As measured, ClLi (Fm-3m) has a band gap of 9.5 eV (rock-salt, approximate).
Q: What does r2SCAN give for rock-salt ClLi in Fm-3m, no. 225?
A: The calculated band gap is 7.3 eV.

Q: What does HSE06@PBE give for the (10-10) facet of BrClK2 in R-3m, no. 166 (6.4 Å thick layer)?
A: The calculated band gap is 4.7 eV.